Calculated properties

Task: estimate the RPBE result for Ti migration along the N-terminated Rh(111)/TiN(111) coincidence interface (16:13 surface unit cells, twist angle 13.9°, in-plane strain in TiN of -0.4% and -0.4%) (remark: the same calculation in r2SCAN missed its lab check; an idealized interface).
Answer: energy of the substitutional Ti above the most stable state of Ti there 0.00 eV and energy of the pair of substitutional Ti and a vacancy on Rh sites above the most stable state of Ti there 0.32 eV